Calculated properties

Task: estimate the DFT-HSE06 result for IrCuAl2 in Cmme (-0.8% [010] uniaxial strain).
Answer: calculated electronic band gap 0.0 eV

Q: What does r2SCAN+SOC give for Mg3NbIr4 in P4/mmm?
A: The mean density of states in a window of roughly ±0.4 eV centred on E_F is 0.247 states/eV per atom.